the (010) Ag2SiTe3 surface (Cc) (13.3 Å film) was studied in r²SCAN+D3(BJ)-ATM, where its computed electronic band gap equals 0.92 eV.
Within MGGAC, Ta4CrCo7 (P2/m) (far pair) (remark: doubtful: the cells may be in different spin or electronic states, so their differences needn't come from the stated change) is found to have a density of electronic states g(E) within roughly 0.4 eV on either side of the Fermi level of 1.169 states/eV per atom.